Pnma SrCO3 (100) contacted by R-3m Bi4Se3 (0001) by r2SCAN+rVV10 with HSE06 band edges (remark: this method failed a lab check: a barrier's change between two metals on one substrate) => Schottky barrier to the conduction band 3.39 eV, Schottky barrier to the valence band 3.01 eV
P-31m PbSb2O6 (10-12) contacted by Cmcm ZrSi2 (010) by r2SCAN+rVV10 with HSE06 band edges (remark: this method failed a lab check: a barrier's change between two metals on one substrate) => Schottky barrier to the conduction band 0.10 eV, Schottky barrier to the valence band 3.11 eV
TiSi2/6H-SiC (0001) interface by r2SCAN with HSE06 band edges (remark: this method failed its lab check) => Schottky barrier to the conduction band 1.03 eV, Schottky barrier to the valence band 1.88 eV
P42/n Ag4SiO4 (101) contacted by Pnma TiB (101) by r2SCAN+rVV10 with HSE06 band edges (remark: this method failed a lab check: a barrier's change between two metals on one substrate) => Schottky barrier to the conduction band 0.36 eV, Schottky barrier to the valence band 1.44 eV
P63/mmc MnTe (0001) contacted by P42/mnm TaO2 (110) by r2SCAN+rVV10 with HSE06 band edges (remark: this method failed a lab check: a barrier's change between two metals on one substrate) => Schottky barrier to the conduction band 0.58 eV, Schottky barrier to the valence band 0.48 eV
I-42d ZnSnP2 (110) contacted by P-6m2 ZrTe (10-10) by r2SCAN+rVV10 with HSE06 band edges (remark: this method failed a lab check: a barrier's change between two metals on one substrate) => Schottky barrier to the conduction band 0.76 eV, Schottky barrier to the valence band 0.95 eV
a-Nd2O3 in contact with InP by r2SCAN with hybrid band edges (remark: a learned potential made the glass; this method failed its lab check; 4f levels left out) => CBO (insulator minus the semiconductor) 2.23 eV, VBO (barrier for holes from the semiconductor into the insulator) 1.393 eV
RhSn on GaP(001) by r2SCAN with HSE06 band edges (remark: this method failed its lab check) => Schottky barrier to the conduction band 1.42 eV, Schottky barrier to the valence band 0.82 eV
Cmcm HfTe5(010) on P-3m1 La2O3(01-11) by r2SCAN+rVV10 with HSE06 band edges (remark: this method failed a lab check: a barrier's change between two metals on one substrate) => Schottky barrier to the conduction band 3.63 eV, Schottky barrier to the valence band 1.65 eV
MoPt2Si3/α-Ga2O3 (11-20) interface by r2SCAN with HSE06 band edges (remark: this method failed its lab check) => Schottky barrier to the conduction band 0.33 eV, Schottky barrier to the valence band 4.30 eV
amorphous Hf0.8Ti0.2O2 on monolayer MoS2 by r2SCAN with hybrid band edges (remark: a learned potential made the glass; this method failed its lab check) => CBO (insulator minus the semiconductor) 1.716 eV, VBO (barrier for holes from the semiconductor into the insulator) 1.788 eV
Ta/AlGaN2 (000-1) interface by r2SCAN with HSE06 band edges (remark: this method failed its lab check) => Schottky barrier to the conduction band 1.44 eV, Schottky barrier to the valence band 2.75 eV
LaPd5/Si (110) interface by r2SCAN with HSE06 band edges (remark: this method failed its lab check) => Schottky barrier to the conduction band 0.54 eV, Schottky barrier to the valence band 0.58 eV
GdSi/Si (110) interface, with Zr segregated at the interface by r2SCAN with HSE06 band edges (remark: this method failed its lab check; 4f levels left out) => Schottky barrier to the conduction band 0.46 eV, Schottky barrier to the valence band 0.66 eV
P-4m2 HgCdTe2 (100) [zincblende (110)] contacted by Fddd TiGe2 (111) by r2SCAN+rVV10 with HSE06 band edges (remark: this method failed a lab check: a barrier's change between two metals on one substrate) => Schottky barrier to the conduction band -0.11 eV, Schottky barrier to the valence band 0.54 eV
interfacial tin impurity on silicon lattice sites, NiSi(101) on Si(111), 2D concentration of 1.95×10¹⁴ atoms per cm² by DFT-HSE06 (remark: an idealized interface; the same calculation in r2SCAN failed its lab check) => Schottky barrier height for electrons 0.49 eV, p-type SBH 0.67 eV